Calculated properties

[SOGGA] Al₅As₄InSb₂ (space group P3m1): computed E_gap = 0.00 eV
[DFT (PBEsol)] tetragonal RhTi, +3% [001] uniaxial strain, lateral dimensions fixed: computed E_gap = 0.00 eV [experiment: unstrained RhTi (phase not stated): band gap = 0 eV (a metal, no gap)]
[DFT (PBEsol)] La2Rh2PdSn3 (space group Amm2), +2% biaxial strain in the (001) plane, other dimensions held: computed E_gap = 0.00 eV
[DFT (PBEsol)] Al₄Ru₅Ti (space group P4/mmm), external pressure of 10 GPa: computed E_gap = 0.00 eV
[r2SCAN+D3(BJ)] In₂Se₄Zn (space group R3m): computed E_gap = 0.33 eV [experiment: In2Se4Zn (defect chalcopyrite, I-4): band gap = 1.82 eV (298 K)]
[vdW-DF-cx] Cl₆CoNi (space group P-31m): computed E_gap = 0.00 eV
[DFT (PBEsol)] BaNbP2 (space group R-3m): computed E_gap = 0.00 eV
[DD-PBE0] S₉Sb₂Si₃ (space group P6₃/m), +2% (0001) biaxial strain, out-of-plane dimension fixed: computed E_gap = 2.93 eV
[vdW-DF2] CoSn₂ (space group I4/mcm): computed E_gap = 0.00 eV
[AM05] MnPdPtNi (space group Pmmm): computed E_gap = 0.00 eV
[hybrid DFT (HSE06)] CuGePS (space group R3m), under +1.5% shear between [0001] and [1-100]: computed E_gap = 0.64 eV
[HSEsol+SOC] Ti2Mo5 (space group C2/m): computed E_gap = 0.00 eV
[r2SCAN+D3(BJ)] BeF₄Li₂ (space group I-42m): computed E_gap = 8.99 eV
[GFN1-xTB (tight binding)] InB5P3As3 (space group Cm), +1.5% shear strain between [100] and [010] (remark: doubtful: it relaxed to a cell whose proportions differ from the given one's by over 8%): computed E_gap = 0.00 eV
[hybrid DFT (HSE06)] InB3P3As (space group Cm): computed E_gap = 0.51 eV
[HSEsol] ordered OsSbTe₀.₅S₀.₅ (space group P-1), -1.2% uniaxial strain parallel to [010]: computed E_gap = 1.26 eV
[BLYP] Lu₂O (space group P-3m1): computed E_gap = 0.00 eV
[hybrid DFT (HSE06)] Bi₄Pt₄Ti₃ (space group I-42m): computed E_gap = 0.83 eV
[PBE0] HfO₆Pb₂Sr (space group F-43m): computed E_gap = 4.97 eV
[HISS] ordered TiFeRhGa₀.₅Al₀.₅ (space group P-4m2): computed E_gap = 1.60 eV
[hybrid DFT (HSE06)] AgCu₃Se₂ (space group C2/m): computed E_gap = 0.00 eV
[BLYP] ordered Cu₂HgSi₀.₅Ge₀.₅S₂Se₂ (space group P1), external pressure of 4 GPa: computed E_gap = 0.29 eV
[DFT (r2SCAN)] Al₅CuRh₄ (space group P4/mmm), biaxially strained by -2.4% in the (001) plane: computed E_gap = 0.00 eV
[LAK] CoFeMnNi (space group Pmmm), external pressure of 3 GPa: computed E_gap = 0.00 eV